DFT results

Al2In3P3As2 [Cm, monoclinic], Si at the P position (site 1 of 3), 16.7% Si | r²SCAN | lattice parameter a: 13.65 Å | b lattice parameter: 4.058 Å | c lattice constant: 10.14 Å | average distance from the dopant site to its 4 nearest neighbors: 2.562 Å | per-atom volume change ΔV/V0: 0.712 %
Co2KSbAs [I4mm, tetragonal] | PBEsol | average volume per atom: 20.5 A^3/atom
In4Sb3As [P-43m, cubic], neutral Sb vacancy, 32-atom cell | PBE | average nearest-neighbor outward relaxation at the defect site: -0.351 Å | largest displacement magnitude among host-lattice atoms: 0.376 Å
As4Se5S, two-dimensional (2D) nanosheet | PET-OMat-S+D3(BJ) (machine-learned potential) | mixing energy relative to isostructural As2S3 and As2Se3 sheets: 3.674 meV/atom